We ran HSE06 on Pb3Sn3Se4S2 [P1] (remark: doubtful: it includes the strain energy of another functional's geometry) and found that its mixing energy relative to PbSnSe2 and PbSnS2 in the R3m structure is 3.186 meV atom⁻¹.